HSE06 ΔSCF on r²SCAN geometries run on rhombohedral lanthanum aluminium oxide (space group R-3c, rhombohedral), bismuth incorporated on the aluminum sublattice, charge 0, atom: O with 1 Al at 1.78 Å, 1 Bi at 2.20 Å and 4 La at 2.40 to 3.26 Å, 2.2 Å from the defect (remark: such values missed their lab check) finished: O 1s core-level shift relative to the perfect crystal = -0.57 eV